Relaxed structures from a DFT study of these cases:
- an O vacancy with added S near the interface of Si4O5N2 on Si(001)
- an O vacancy near the interface of Si4O5N2 on Si(001)

They can include metastable forms and reference structures, such as a clean host or a free molecule. Learned potentials proposed many of the starting structures, and made any amorphous part.

A periodic cell (H6N22O53SSi154, charge -2), relaxed in r2SCAN:
236
Lattice="11.5491 0 0 0 11.5491 0 -0.5436 -0.5228 28.8671" pbc="T T T"
O 10.904 7.31 0.174
O 0.401 11.338 0.252
O 3.298 11.32 0.296
Si 10.308 11.427 0.492
Si 2.195 3.557 0.64
Si 9.287 3.849 0.588
O 5.148 6.022 0.578
Si 4.563 7.529 0.641
Si 4.938 11.258 0.63
Si 5.201 3.288 0.826
Si 9.458 7.456 1.022
Si 2.267 7.579 1.011
Si 1.84 11.346 1.098
Si 9.553 1.784 1.8
O 5.564 8.08 1.799
Si 5.466 5.236 2.033
Si 1.776 5.514 2.008
Si 9.541 9.594 1.953
Si 5.482 1.457 2.122
Si 1.825 1.823 2.204
Si 9.354 5.518 2.237
Si 5.533 9.663 2.277
Si 1.809 9.42 2.363
Si 7.578 1.719 3.243
Si 11.348 1.848 3.394
Si 7.37 5.607 3.422
Si 11.389 5.554 3.416
Si 7.61 9.648 3.382
Si 3.635 5.551 3.489
Si 11.331 9.447 3.502
Si 3.685 1.721 3.606
Si 3.682 9.554 3.72
Si 7.477 3.641 4.729
Si 7.491 7.608 4.711
Si 7.58 -0.069 4.807
Si 11.365 3.693 4.845
Si 11.343 7.49 4.809
Si 11.36 11.437 4.774
Si 3.684 3.677 4.901
Si 3.683 7.503 4.866
Si 3.637 11.438 5.028
Si 9.401 3.687 6.149
Si 9.4 7.518 6.138
Si 1.732 3.672 6.223
Si 5.627 3.664 6.208
Si 1.724 7.523 6.182
Si 5.627 7.546 6.177
Si 1.667 11.415 6.24
Si 5.649 11.411 6.203
Si 9.473 11.425 6.181
Si 9.449 1.777 7.549
Si 5.631 5.613 7.538
Si 9.416 5.612 7.529
Si 1.706 9.459 7.528
Si 5.606 9.472 7.538
Si 9.439 9.465 7.498
Si 5.61 1.75 7.571
Si 1.717 1.765 7.592
Si 1.732 5.612 7.564
Si 3.669 1.729 8.904
Si 7.525 1.729 8.911
Si 11.357 1.757 8.939
Si 3.686 5.617 8.909
Si 7.522 5.611 8.932
Si 11.347 5.61 8.919
Si 3.644 9.476 8.87
Si 7.531 9.473 8.893
Si 11.352 9.47 8.896
Si 7.508 3.645 10.241
Si 3.676 3.652 10.243
Si -0.182 -0.175 10.306
Si 3.653 -0.186 10.281
Si 7.516 -0.181 10.306
Si -0.175 3.67 10.283
Si -0.179 7.569 10.265
Si 3.654 7.574 10.255
Si 7.524 7.566 10.265
Si 1.769 3.624 11.62
Si 5.593 3.644 11.599
Si 9.42 3.598 11.581
Si 1.743 7.538 11.643
Si 5.581 7.64 11.598
Si 9.455 7.59 11.611
Si 1.756 -0.189 11.679
Si 5.562 -0.182 11.65
Si 9.448 -0.177 11.67
Si 9.454 5.572 12.784
Si 5.546 5.653 12.802
Si 1.753 5.558 12.938
Si 5.554 1.731 13.011
Si 9.435 1.732 13.05
Si 1.749 1.731 13.06
Si 1.798 9.442 13.065
Si 5.611 9.51 13.105
Si 9.443 9.476 13.069
Si 7.509 5.742 14.018
Si -0.247 5.371 14.178
Si 3.717 5.626 14.267
Si -0.186 1.67 14.438
Si 7.472 1.708 14.381
Si -0.153 9.388 14.394
Si 3.675 1.773 14.45
Si 3.703 9.448 14.523
Si 7.553 9.611 14.517
Si 7.328 3.843 15.286
Si -0.15 7.283 15.44
Si 7.53 7.517 15.559
Si 3.634 3.78 15.738
Si -0.174 -0.266 15.822
Si -0.272 3.586 15.808
Si 3.78 7.433 15.804
Si 3.718 -0.129 15.858
Si 7.621 -0.029 16.06
Si 9.076 3.848 16.738
Si 1.73 6.769 16.738
Si 5.635 4.441 16.803
Si 9.478 7.065 16.75
Si 5.799 6.783 16.938
Si 1.701 4.325 17.024
Si 1.73 0.161 17.087
H 1.713 1.664 17.079
Si 5.585 -0.047 17.328
N 9.289 5.411 17.421
Si 9.689 -0.017 17.468
O 8.32 2.755 17.788
S 1.056 8.45 17.924
O 5.371 10.127 18.275
N 5.669 1.354 18.445
O 6.057 3.96 18.361
N 9.665 7.642 18.402
O 10.267 1.145 18.531
O 6.297 7.003 18.502
O 9.468 10.276 18.484
Si 6.92 2.607 18.608
O 1.976 3.746 18.55
Si 9.67 6.021 18.944
Si 1.852 0.017 19.444
Si 9.376 8.965 19.415
O 11.125 5.516 19.466
N 3.576 -0.051 19.65
Si 4.444 9.989 19.621
O 3.444 8.706 19.73
Si 4.558 1.368 19.8
Si 1.822 8.526 19.842
Si 7.137 7.093 19.885
Si 10.864 1.384 20.035
N 1.043 1.56 19.999
Si 1.93 3.097 20.036
O 7.425 2.341 20.119
N 8.473 5.937 20.142
N 7.801 8.696 20.05
N 1.256 10.132 20.301
N 3.494 2.576 20.579
O 1.37 7.154 20.689
O 10.388 9.086 20.747
O 7.583 -0.267 20.85
Si 0.443 5.759 20.817
O 10.563 0.074 20.931
O 10.142 2.573 20.885
H 6.138 6.87 20.933
O 5.432 9.778 20.885
O 1.338 4.364 20.973
Si 7.037 9.781 21.11
Si 7.062 1.222 21.252
Si -0.153 10.285 21.257
N 5.382 1.214 21.36
Si 9.016 5.677 21.741
N 10.753 5.913 22.038
H 2.904 0.57 22.094
Si 3.887 1.656 22.079
Si 9.27 2.707 22.271
O 8.643 4.192 22.265
O 8.006 1.699 22.476
O 8.102 6.725 22.571
O 7.346 9.306 22.644
O 0.364 10.459 22.793
Si 7.237 7.844 23.337
O 5.646 7.463 23.369
O 10.215 2.438 23.548
O 3.952 2.079 23.655
H 1.263 4.757 23.741
Si 10.965 6.191 23.729
O 10.812 7.776 24.082
Si 0.971 10.947 24.238
H 7.088 4.4 24.33
N 0.863 5.486 24.318
O 3.224 8.111 24.337
O 2.497 -0.033 24.361
O 9.654 5.565 24.469
Si 4.708 7.533 24.688
O 0.08 0.625 24.783
Si 3.575 1.064 24.916
N 7.838 7.766 24.937
Si 10.46 1.714 24.973
N 7.115 4.97 25.163
N 0.877 9.515 25.162
Si 8.387 6.104 25.331
O 4.899 0.277 25.417
O 4.606 6.04 25.356
Si 10.902 8.784 25.358
O 9.787 9.949 25.421
Si 2.199 8.53 25.55
O 9.167 0.947 25.575
N 5.377 8.631 25.825
O 10.893 2.869 25.997
Si 1.351 5.574 25.976
Si 7.055 8.845 26.049
N 7.263 10.565 26.019
O 3.023 1.978 26.127
Si 5.735 5.157 26.161
O 1.81 7.105 26.217
Si 8.886 11.042 26.237
O 2.485 4.498 26.39
O 2.969 9.414 26.645
Si 5.919 -0.072 26.655
O 10.865 7.944 26.731
N 5.1 3.687 26.782
Si 3.405 3.308 27.017
N 0.009 5.293 27.019
N 8.87 6.171 26.953
Si 4.453 9.112 27.18
O 6.479 1.311 27.281
Si -0.405 3.66 27.377
O 6.294 6.053 27.404
Si 10.455 6.538 27.442
O 7.45 8.395 27.563
O 9.225 11.041 27.821
Si 6.083 2.765 27.926
N 5.102 10.544 27.882
Si 7.623 6.807 27.963
O 0.748 2.849 28.15
O 4.349 7.877 28.194
O 7.464 3.445 28.424
O 9.926 3.657 28.4
H 1.208 7.31 28.522
N 3.197 2.994 28.719

A periodic cell (H6N22O53SSi154, charge -1, net moment 1 μB), relaxed in r2SCAN:
236
Lattice="11.5491 0 0 0 11.5491 0 -0.5436 -0.5228 28.8671" pbc="T T T"
O 10.904 7.309 0.175
O 0.394 11.343 0.272
O 3.299 11.322 0.308
Si 10.3 11.426 0.49
Si 2.193 3.556 0.636
Si 9.289 3.852 0.587
O 5.149 6.023 0.581
Si 4.565 7.531 0.644
Si 4.94 11.257 0.628
Si 5.201 3.288 0.822
Si 9.456 7.453 1.016
Si 2.267 7.58 1.008
Si 1.839 11.346 1.104
Si 9.553 1.787 1.804
O 5.557 8.075 1.816
Si 5.466 5.237 2.033
Si 1.778 5.516 2.007
Si 9.54 9.589 1.954
Si 5.482 1.459 2.124
Si 1.827 1.824 2.209
Si 9.355 5.52 2.239
Si 5.529 9.662 2.28
Si 1.809 9.418 2.364
Si 7.577 1.717 3.251
Si 11.348 1.85 3.398
Si 7.371 5.606 3.423
Si 11.391 5.552 3.418
Si 7.608 9.648 3.383
Si 3.635 5.551 3.491
Si 11.33 9.447 3.501
Si 3.686 1.72 3.611
Si 3.679 9.554 3.724
Si 7.482 3.641 4.729
Si 7.489 7.608 4.707
Si 7.577 -0.071 4.809
Si 11.368 3.694 4.848
Si 11.345 7.49 4.805
Si 11.359 11.437 4.771
Si 3.687 3.677 4.902
Si 3.685 7.503 4.864
Si 3.633 11.438 5.031
Si 9.4 7.518 6.133
Si 1.735 3.671 6.225
Si 5.63 3.661 6.207
Si 9.404 3.687 6.152
Si 1.725 7.522 6.179
Si 5.627 7.545 6.177
Si 1.663 11.417 6.239
Si 5.646 11.411 6.203
Si 9.473 11.426 6.18
Si 5.635 5.612 7.54
Si 9.414 5.613 7.53
Si 1.704 9.46 7.526
Si 5.606 9.471 7.539
Si 9.439 9.465 7.498
Si 5.612 1.748 7.573
Si 1.717 1.764 7.594
Si 9.45 1.776 7.552
Si 1.735 5.613 7.566
Si 3.67 1.73 8.905
Si 7.526 1.729 8.913
Si 11.358 1.758 8.941
Si 3.688 5.617 8.907
Si 7.524 5.61 8.935
Si 11.347 5.611 8.918
Si 3.642 9.478 8.866
Si 7.53 9.473 8.893
Si 11.352 9.469 8.895
Si 7.51 3.644 10.242
Si 3.677 3.653 10.242
Si 3.654 7.577 10.249
Si -0.18 -0.177 10.304
Si 3.653 -0.186 10.278
Si 7.518 -0.181 10.306
Si -0.177 3.671 10.281
Si -0.178 7.569 10.264
Si 7.524 7.567 10.265
Si 1.77 3.627 11.62
Si 5.595 3.644 11.6
Si 9.42 3.598 11.582
Si 1.744 7.54 11.644
Si 5.58 7.643 11.598
Si 9.456 7.589 11.612
Si 1.758 -0.19 11.679
Si 5.562 -0.181 11.65
Si 9.449 -0.177 11.669
Si 9.454 5.572 12.785
Si 5.546 5.655 12.802
Si 1.754 5.558 12.94
Si 5.556 1.731 13.012
Si 9.437 1.732 13.048
Si 1.748 1.732 13.057
Si 1.799 9.443 13.069
Si 5.612 9.51 13.105
Si 9.445 9.476 13.068
Si 7.509 5.745 14.015
Si -0.248 5.37 14.177
Si 3.718 5.626 14.264
Si -0.185 1.669 14.435
Si 7.474 1.707 14.379
Si 3.673 1.773 14.447
Si -0.153 9.389 14.394
Si 3.706 9.45 14.523
Si 7.555 9.613 14.513
Si 7.33 3.844 15.281
Si -0.147 7.283 15.438
Si 7.535 7.521 15.558
Si 3.633 3.781 15.736
Si -0.171 -0.266 15.823
Si -0.274 3.584 15.807
Si 3.783 7.432 15.801
Si 3.717 -0.127 15.857
Si 7.621 -0.025 16.061
Si 9.074 3.849 16.739
Si 1.733 6.774 16.741
Si 5.635 4.441 16.8
Si 9.482 7.064 16.755
Si 5.802 6.787 16.938
Si 1.701 4.322 17.029
Si 1.732 0.16 17.089
H 1.72 1.664 17.066
Si 5.582 -0.045 17.331
N 9.29 5.411 17.418
Si 9.69 -0.019 17.471
O 8.317 2.751 17.777
S 1.058 8.451 17.92
O 5.367 10.125 18.267
N 5.666 1.357 18.44
O 6.06 3.962 18.354
N 9.668 7.64 18.401
O 10.268 1.145 18.526
O 1.978 3.742 18.549
O 6.297 7.002 18.5
O 9.466 10.27 18.476
Si 6.919 2.606 18.607
Si 9.671 6.019 18.946
Si 1.852 0.017 19.448
Si 9.375 8.963 19.416
O 11.126 5.513 19.463
N 3.577 -0.052 19.644
Si 4.443 9.989 19.618
O 3.443 8.705 19.722
Si 4.557 1.369 19.801
Si 1.823 8.525 19.843
Si 7.135 7.092 19.887
Si 10.863 1.383 20.034
N 1.043 1.558 19.995
Si 1.93 3.096 20.04
N 7.799 8.694 20.047
O 7.426 2.34 20.114
N 8.471 5.935 20.141
N 1.254 10.131 20.297
N 3.494 2.575 20.579
O 1.368 7.153 20.683
O 10.388 9.086 20.744
O 7.583 -0.268 20.843
Si 0.442 5.758 20.817
O 10.562 0.071 20.925
O 10.141 2.572 20.882
H 6.133 6.867 20.931
O 5.432 9.777 20.88
O 1.337 4.362 20.971
Si 7.037 9.781 21.109
Si 7.064 1.221 21.25
Si -0.154 10.284 21.257
N 5.383 1.214 21.357
Si 9.015 5.677 21.742
N 10.752 5.913 22.036
H 2.908 0.568 22.092
Si 3.889 1.655 22.081
Si 9.27 2.707 22.27
O 8.642 4.191 22.263
O 8.009 1.696 22.472
O 8.1 6.726 22.568
O 7.346 9.306 22.642
O 0.366 10.46 22.791
Si 7.236 7.845 23.336
O 5.645 7.465 23.37
O 10.216 2.44 23.547
O 3.954 2.078 23.657
H 1.255 4.748 23.746
Si 10.965 6.191 23.728
O 10.813 7.775 24.084
Si 0.971 10.947 24.238
H 7.085 4.399 24.331
N 0.862 5.485 24.318
O 3.224 8.115 24.339
O 2.498 -0.033 24.362
O 9.652 5.564 24.467
Si 4.706 7.534 24.688
O 0.08 0.625 24.783
Si 3.575 1.063 24.917
N 7.838 7.766 24.937
Si 10.461 1.715 24.971
N 7.114 4.97 25.165
N 0.876 9.517 25.164
Si 8.387 6.103 25.329
O 4.899 0.278 25.42
O 4.603 6.042 25.358
Si 10.902 8.784 25.358
O 9.787 9.948 25.424
O 9.167 0.949 25.575
Si 2.198 8.531 25.552
N 5.377 8.631 25.828
O 10.892 2.869 25.998
Si 1.35 5.575 25.975
Si 7.056 8.845 26.049
N 7.263 10.566 26.022
O 3.024 1.977 26.13
Si 5.733 5.16 26.16
O 1.808 7.105 26.218
Si 8.886 11.043 26.234
O 2.483 4.498 26.394
Si 5.92 -0.071 26.654
O 10.864 7.946 26.735
O 2.966 9.41 26.654
N 5.099 3.688 26.785
Si 3.404 3.308 27.014
N 0.01 5.293 27.022
N 8.869 6.169 26.953
Si 4.454 9.112 27.181
O 6.48 1.311 27.287
Si -0.406 3.661 27.374
O 6.292 6.052 27.408
Si 10.455 6.538 27.44
O 7.45 8.395 27.564
O 9.223 -0.505 27.822
Si 6.085 2.767 27.922
N 5.102 10.546 27.885
Si 7.622 6.806 27.958
O 0.742 2.845 28.154
O 4.358 7.885 28.207
O 7.461 3.446 28.434
O 9.929 3.66 28.405
H 1.207 7.311 28.52
N 3.196 2.994 28.722

A periodic cell (H6N22O53SSi154, charge +2), relaxed in r2SCAN:
236
Lattice="11.5491 0 0 0 11.5491 0 -0.5436 -0.5228 28.8671" pbc="T T T"
O 10.903 7.304 0.177
O 0.382 11.342 0.318
O 3.3 11.324 0.352
Si 10.285 11.426 0.481
Si 2.192 3.544 0.618
Si 9.286 3.856 0.578
O 5.153 6.016 0.599
Si 4.576 7.528 0.647
Si 4.947 11.259 0.615
Si 5.203 3.28 0.803
Si 9.452 7.443 0.998
Si 2.27 7.573 0.998
Si 1.834 11.342 1.119
Si 9.546 1.79 1.817
O 5.556 8.07 1.835
Si 5.467 5.227 2.039
Si 1.781 5.512 2.016
Si 9.528 9.577 1.957
Si 5.488 1.462 2.138
Si 1.821 1.829 2.232
Si 9.356 5.521 2.246
Si 5.526 9.654 2.296
Si 1.803 9.395 2.377
Si 7.58 1.71 3.266
Si 11.341 1.851 3.405
Si 11.392 5.541 3.417
Si 7.375 5.594 3.429
Si 7.606 9.646 3.396
Si 3.634 5.534 3.494
Si 11.318 9.449 3.498
Si 3.688 1.712 3.614
Si 3.668 9.545 3.733
Si 7.488 3.638 4.74
Si 7.488 7.602 4.71
Si 7.577 -0.077 4.824
Si 11.35 7.486 4.804
Si 11.356 11.432 4.781
Si 3.687 3.669 4.916
Si 11.368 3.694 4.862
Si 3.69 7.487 4.871
Si 3.634 11.427 5.044
Si 9.4 7.516 6.127
Si 5.634 3.649 6.21
Si 1.737 3.663 6.231
Si 9.408 3.682 6.16
Si 1.727 7.517 6.177
Si 5.629 7.538 6.18
Si 1.659 11.417 6.245
Si 5.648 11.406 6.212
Si 9.471 11.425 6.188
Si 5.635 5.606 7.544
Si 9.416 5.611 7.532
Si 1.711 9.455 7.529
Si 5.609 9.464 7.545
Si 9.444 9.459 7.501
Si 5.613 1.744 7.585
Si 1.72 1.76 7.605
Si 9.454 1.773 7.561
Si 1.737 5.609 7.569
Si 3.672 1.724 8.912
Si 7.531 1.72 8.917
Si 11.36 1.752 8.946
Si 3.69 5.612 8.905
Si 7.527 5.606 8.933
Si 11.348 5.612 8.915
Si 3.647 9.474 8.866
Si 7.534 9.465 8.893
Si 11.353 9.464 8.892
Si 7.513 3.642 10.236
Si 3.676 3.652 10.24
Si 3.657 7.572 10.242
Si -0.17 -0.185 10.298
Si 7.523 -0.186 10.302
Si -0.174 3.67 10.274
Si -0.171 7.563 10.258
Si 7.526 7.559 10.259
Si 3.659 11.359 10.279
Si 1.769 3.626 11.62
Si 5.599 3.639 11.596
Si 9.424 3.592 11.577
Si 1.747 7.538 11.645
Si 5.583 7.638 11.597
Si 9.458 7.584 11.607
Si 1.76 -0.197 11.681
Si 5.57 -0.189 11.651
Si 9.456 -0.188 11.662
Si 5.542 5.649 12.793
Si 9.459 5.567 12.776
Si 1.758 5.558 12.934
Si 1.751 1.728 13.049
Si 5.56 1.73 13.007
Si 9.445 1.723 13.035
Si 1.805 9.437 13.072
Si 5.615 9.502 13.101
Si 9.452 9.469 13.059
Si 7.512 5.742 14.01
Si -0.245 5.363 14.176
Si 3.72 5.621 14.262
Si -0.183 1.658 14.433
Si 7.484 1.698 14.374
Si 3.672 1.767 14.445
Si -0.153 9.383 14.396
Si 3.713 9.447 14.523
Si 7.561 9.609 14.506
Si 7.329 3.837 15.265
Si -0.139 7.275 15.435
Si 7.54 7.519 15.548
Si 3.634 3.775 15.728
Si -0.161 -0.273 15.818
Si -0.267 3.577 15.796
Si 3.79 7.427 15.794
Si 3.717 -0.132 15.853
Si 7.622 -0.03 16.056
Si 9.072 3.841 16.74
Si 5.64 4.436 16.797
Si 1.738 6.777 16.751
Si 9.487 7.053 16.762
Si 5.808 6.788 16.941
H 1.721 1.656 17.036
Si 1.708 4.316 17.039
Si 1.736 0.152 17.096
Si 5.58 -0.048 17.339
N 9.294 5.4 17.409
Si 9.7 -0.027 17.481
O 8.312 2.735 17.753
S 1.061 8.451 17.909
O 5.363 10.115 18.249
O 6.07 3.956 18.336
N 5.663 1.354 18.429
N 9.671 7.63 18.394
O 10.273 1.142 18.516
O 1.984 3.724 18.541
O 6.308 6.992 18.489
O 9.467 10.251 18.456
Si 6.921 2.595 18.606
Si 9.67 6.009 18.951
Si 9.374 8.953 19.418
Si 1.857 0.012 19.462
O 11.129 5.503 19.451
N 3.58 -0.059 19.63
Si 4.444 9.978 19.612
O 3.442 8.696 19.699
Si 4.558 1.363 19.803
Si 1.825 8.518 19.846
Si 7.134 7.083 19.893
Si 10.865 1.378 20.036
N 1.045 1.55 19.988
Si 1.934 3.087 20.044
N 7.798 8.685 20.04
O 7.435 2.327 20.103
N 8.469 5.925 20.137
N 1.254 10.122 20.292
N 3.498 2.568 20.575
O 1.365 7.145 20.668
O 10.392 9.075 20.733
O 7.585 -0.277 20.829
Si 0.44 5.749 20.813
O 10.56 0.059 20.909
O 10.143 2.568 20.876
H 6.12 6.857 20.923
O 5.434 9.767 20.867
O 1.338 4.356 20.959
Si 7.039 9.774 21.107
Si 7.071 1.211 21.248
Si -0.156 10.275 21.258
N 5.389 1.209 21.35
Si 9.013 5.668 21.744
N 10.752 5.907 22.031
H 2.92 0.559 22.088
Si 3.898 1.651 22.084
Si 9.274 2.702 22.268
O 8.64 4.183 22.259
O 8.016 1.686 22.466
O 8.097 6.72 22.563
O 7.347 9.3 22.637
O 0.363 10.455 22.788
Si 7.235 7.84 23.333
O 5.644 7.463 23.37
O 10.222 2.436 23.543
O 3.96 2.069 23.66
H 1.277 4.76 23.742
Si 10.967 6.184 23.724
O 10.81 7.767 24.085
Si 0.969 10.941 24.237
H 7.08 4.393 24.33
N 0.863 5.479 24.32
O 3.221 8.116 24.347
O 2.497 -0.042 24.361
O 9.655 5.554 24.465
Si 4.702 7.531 24.684
O 0.078 0.618 24.788
Si 3.572 1.052 24.912
N 7.837 7.757 24.937
Si 10.459 1.708 24.964
N 7.113 4.96 25.166
N 0.873 9.512 25.168
Si 8.388 6.094 25.32
O 4.895 0.271 25.43
O 4.598 6.04 25.362
Si 10.901 8.778 25.356
O 9.783 9.94 25.429
O 9.162 0.947 25.573
Si 2.193 8.527 25.557
N 5.376 8.625 25.832
O 10.879 2.86 26.003
Si 1.35 5.574 25.973
Si 7.058 8.837 26.046
N 7.263 10.558 26.03
O 3.022 1.965 26.133
Si 5.731 5.159 26.151
O 1.809 7.102 26.233
Si 8.886 11.041 26.223
O 2.479 4.495 26.41
Si 5.924 -0.075 26.648
O 10.861 7.943 26.74
O 2.959 9.4 26.673
N 5.097 3.684 26.786
Si 3.403 3.3 26.997
N 0.011 5.288 27.029
N 8.867 6.156 26.953
Si 4.452 9.107 27.175
O 6.486 1.302 27.298
Si -0.411 3.658 27.365
O 6.282 6.038 27.416
Si 10.452 6.534 27.433
O 7.449 8.388 27.568
O 9.226 -0.499 27.822
Si 6.088 2.763 27.901
Si 7.615 6.797 27.942
N 5.099 10.545 27.892
O 0.73 2.833 28.16
O 4.37 7.898 28.231
O 7.453 3.444 28.448
O 9.939 3.659 28.426
H 1.203 7.309 28.517
N 3.195 2.982 28.725

A periodic cell (H6N22O53SSi154), relaxed in r2SCAN:
236
Lattice="11.5491 0 0 0 11.5491 0 -0.5436 -0.5228 28.8671" pbc="T T T"
O 10.91 7.304 0.183
O 0.392 11.342 0.298
O 3.305 11.318 0.328
Si 10.298 11.42 0.496
Si 2.198 3.549 0.639
Si 9.295 3.85 0.594
O 5.155 6.018 0.594
Si 4.947 11.25 0.632
Si 4.572 7.527 0.656
Si 5.207 3.284 0.825
Si 9.461 7.446 1.018
Si 2.271 7.576 1.013
Si 1.843 11.341 1.118
Si 9.558 1.785 1.814
O 5.554 8.065 1.84
Si 5.47 5.232 2.042
Si 1.784 5.512 2.014
Si 9.544 9.58 1.96
Si 5.487 1.455 2.134
Si 1.833 1.82 2.221
Si 9.361 5.517 2.249
Si 5.531 9.656 2.29
Si 1.813 9.41 2.372
Si 7.582 1.71 3.265
Si 11.352 1.848 3.409
Si 11.398 5.546 3.426
Si 7.377 5.6 3.433
Si 7.612 9.643 3.392
Si 3.639 5.547 3.501
Si 11.334 9.442 3.507
Si 3.692 1.715 3.622
Si 3.681 9.551 3.735
Si 7.492 3.636 4.737
Si 7.492 7.603 4.713
Si 7.58 -0.078 4.819
Si 11.351 7.485 4.809
Si 11.362 11.433 4.775
Si 3.694 3.673 4.911
Si 11.376 3.69 4.858
Si 3.692 7.498 4.87
Si 3.635 11.434 5.04
Si 9.405 7.515 6.136
Si 1.743 3.666 6.234
Si 5.638 3.653 6.213
Si 9.413 3.683 6.161
Si 1.73 7.517 6.184
Si 5.632 7.54 6.185
Si 1.665 11.416 6.246
Si 5.65 11.406 6.211
Si 9.478 11.423 6.185
Si 5.645 5.607 7.549
Si 9.417 5.61 7.54
Si 1.707 9.458 7.531
Si 5.611 9.465 7.548
Si 9.445 9.461 7.506
Si 5.619 1.742 7.582
Si 1.722 1.76 7.605
Si 9.456 1.77 7.562
Si 1.742 5.61 7.575
Si 3.676 1.726 8.912
Si 7.533 1.724 8.922
Si 3.696 5.611 8.912
Si 7.53 5.605 8.946
Si 11.353 5.609 8.925
Si 3.645 9.476 8.868
Si 7.535 9.468 8.901
Si 11.357 9.465 8.901
Si 11.365 1.755 8.951
Si 3.684 3.649 10.248
Si 3.66 7.575 10.25
Si -0.173 -0.182 10.31
Si 7.524 -0.185 10.313
Si 7.517 3.639 10.25
Si -0.174 3.668 10.287
Si -0.173 7.566 10.27
Si 7.53 7.563 10.273
Si 3.659 11.359 10.282
Si 1.775 3.626 11.627
Si 5.601 3.64 11.608
Si 9.426 3.595 11.59
Si 5.583 7.64 11.605
Si 9.461 7.584 11.621
Si 1.765 -0.194 11.687
Si 5.568 -0.185 11.658
Si 9.456 -0.183 11.677
Si 1.75 7.536 11.653
Si 9.458 5.567 12.794
Si 5.55 5.652 12.807
Si 1.759 5.554 12.949
Si 5.562 1.727 13.021
Si 1.752 1.729 13.063
Si 9.443 1.728 13.055
Si 1.805 9.439 13.079
Si 5.617 9.505 13.113
Si 9.453 9.471 13.075
Si 7.513 5.743 14.02
Si -0.243 5.366 14.184
Si 3.724 5.622 14.269
Si -0.179 1.663 14.441
Si 7.481 1.702 14.384
Si -0.148 9.385 14.402
Si 3.676 1.77 14.452
Si 3.714 9.447 14.53
Si 7.561 9.61 14.517
Si 7.337 3.84 15.283
Si -0.14 7.277 15.445
Si 7.545 7.52 15.564
Si 3.637 3.778 15.742
Si -0.163 -0.27 15.831
Si -0.27 3.578 15.814
Si 3.791 7.427 15.806
Si 3.721 -0.13 15.864
Si 7.625 -0.027 16.07
Si 9.078 3.844 16.746
Si 5.641 4.436 16.805
Si 1.74 6.773 16.751
Si 9.491 7.058 16.765
Si 5.809 6.786 16.946
Si 1.707 4.315 17.041
Si 1.739 0.154 17.098
H 1.73 1.658 17.06
Si 5.585 -0.049 17.341
N 9.296 5.405 17.423
Si 9.696 -0.026 17.482
O 8.318 2.742 17.774
S 1.065 8.447 17.924
O 5.369 10.118 18.266
N 5.669 1.354 18.443
O 6.067 3.957 18.354
N 9.675 7.634 18.406
O 10.274 1.14 18.529
O 6.305 6.995 18.503
O 9.47 10.259 18.475
Si 6.924 2.6 18.613
O 1.984 3.733 18.554
Si 9.676 6.013 18.956
Si 9.38 8.957 19.425
Si 1.858 0.012 19.46
O 11.132 5.506 19.467
N 3.582 -0.057 19.646
Si 4.448 9.982 19.623
O 3.448 8.699 19.722
Si 4.562 1.364 19.809
Si 7.139 7.085 19.897
Si 1.829 8.519 19.852
Si 10.868 1.378 20.042
N 1.048 1.552 20
Si 1.936 3.089 20.049
O 7.434 2.333 20.116
N 8.475 5.929 20.147
N 7.803 8.688 20.052
N 1.258 10.124 20.301
N 3.5 2.57 20.585
O 1.372 7.147 20.685
O 10.394 9.079 20.748
O 7.588 -0.274 20.845
Si 0.446 5.752 20.824
O 10.566 0.063 20.926
O 10.147 2.567 20.887
H 6.133 6.86 20.935
O 5.438 9.77 20.882
O 1.342 4.357 20.975
Si 7.043 9.775 21.116
Si 7.071 1.215 21.256
Si -0.15 10.278 21.265
N 5.39 1.209 21.361
Si 9.019 5.671 21.75
N 10.757 5.908 22.042
H 2.918 0.561 22.099
Si 3.897 1.651 22.09
Si 9.276 2.702 22.277
O 8.646 4.186 22.269
O 8.016 1.69 22.477
O 8.103 6.722 22.573
O 7.351 9.301 22.648
O 0.371 10.456 22.797
Si 7.241 7.84 23.344
O 5.65 7.461 23.378
O 10.222 2.436 23.554
O 3.961 2.072 23.665
Si 10.971 6.186 23.735
H 1.265 4.747 23.752
O 10.818 7.77 24.092
Si 0.976 10.942 24.246
H 7.089 4.394 24.339
N 0.867 5.479 24.326
O 3.229 8.112 24.35
O 2.502 -0.038 24.37
O 9.658 5.559 24.473
Si 4.71 7.529 24.696
O 0.083 0.619 24.791
Si 3.58 1.057 24.924
N 7.843 7.76 24.945
Si 10.464 1.709 24.977
N 7.119 4.963 25.174
N 0.881 9.512 25.173
Si 8.392 6.097 25.334
O 4.904 0.273 25.431
O 4.607 6.037 25.367
Si 10.907 8.779 25.366
O 9.791 9.943 25.434
O 9.17 0.945 25.583
Si 2.202 8.526 25.561
N 5.382 8.624 25.838
O 10.893 2.863 26.008
Si 1.356 5.571 25.982
N 7.267 10.56 26.032
O 3.029 1.97 26.14
Si 7.062 8.839 26.056
Si 5.738 5.155 26.166
O 1.813 7.1 26.23
Si 8.891 11.039 26.239
O 2.487 4.493 26.407
Si 5.926 -0.076 26.661
O 10.868 7.942 26.744
O 2.97 9.401 26.669
N 5.104 3.683 26.795
Si 3.409 3.302 27.019
N 0.016 5.288 27.032
N 8.874 6.161 26.961
Si 4.46 9.107 27.188
O 6.486 1.305 27.301
Si -0.401 3.656 27.38
O 6.294 6.044 27.418
Si 10.46 6.533 27.446
O 7.456 8.389 27.574
O 9.227 11.041 27.831
Si 6.092 2.763 27.925
N 5.107 10.542 27.895
Si 7.625 6.799 27.961
O 0.742 2.835 28.165
O 4.371 7.887 28.228
O 7.465 3.441 28.45
O 9.939 3.659 28.422
H 1.212 7.303 28.525
N 3.2 2.988 28.732
